Calculated properties

Within PBEsol, rhombohedral AgLiNbO6Ta in R3 (constrained to the NaLiTaNbO6 lattice) is found to have a hole effective mass (harmonic mean over directions) of 2.059 m_e.

Within GFN1-xTB (tight binding), monoclinic O8SiTi3 in C2/m (+1% equibiaxial strain in (001)) is found to have a calculated smallest valence-to-conduction band gap at the same k-point of 1.445 eV.

Within MACE-MPA-0 (machine-learned potential), AlGaAs2 in F-43m is found to have a mean atomic volume of 24 Å^3/atom.

rhombohedral aluminium carbide (-1.2% strain applied along the [1-100] axis) was studied in PBE (remark: doubtful), where its me* equals 0.35 m_e.

wadsleyite (Mg2SiO4) in Imma (+0.5% uniaxial strain along [001]) was studied in PBEsol, where its me* equals 0.39 m_e.

Within GW (G0W0@PBE), tetragonal ordered Sn0.5Si0.5C in P-4m2 (+2.4% (001) biaxial strain, out-of-plane dimension fixed) is found to have a calculated Eg of 1.8 eV.

Within PBEsol, trigonal S2SeZn3 in P3m1 is found to have a hole effective mass (harmonic mean over directions) of 0.352 m_e.

Within PBE+D3(BJ), monoclinic ordered MoS1.25Se0.75 in Cm (-3.6% (100) biaxial strain, out-of-plane dimension fixed) is found to have a hole effective mass (harmonic mean over directions) of 1.017 m_e, an E_strained − E_unstrained of 42.54 meV atom⁻¹ and a mean biaxial stress (tension positive) of -10.99 GPa.

A 2D sheet of GaTe (gallium(II) telluride) (in-plane strain: -1%, biaxial) was studied in PBEsol, where its me* equals 0.33 m_e.

When Bi (A7, R-3m) at ambient pressure is measured, the highest zone-centre phonon is 2.9 THz (A1g mode, pump-probe coherent phonon). Within LDA, tetragonal Bi (bismuth) in P4/nmm (external pressure of 4.5 GPa) (remark: without LO-TO splitting) is found to have a highest-frequency Γ mode without LO–TO splitting of 82 cm⁻¹.

orthorhombic CaSn in Cmcm was studied in PBE+D3(BJ), where its average DOS within approximately ±0.2 eV of the Fermi level equals 0.471 states/eV per atom.

rhombohedral ordered Ga0.5Al0.5Sb in R3m was studied in PBE+D3(BJ), where its mean atomic volume equals 29 Å^3/atom.